{"compound": "fluorinated bixbyite In2O3(111), with 3.4 bridging F per nm²", "system": "etch step *InF2 + HCl(g) → *InF2-Cl + H (on 1 O) (HCl splitting its H-Cl bond), 1.78 nm² cell", "method": "r2SCAN+rVV10", "In–Cl distance of the newly created bond at the product geometry [angstrom]": 2.41}